DFT results

YRh2B2C (I4/mmm), (001) surface, ending in YC over B
functional: DFT-r2SCAN
WF: 3.69 eV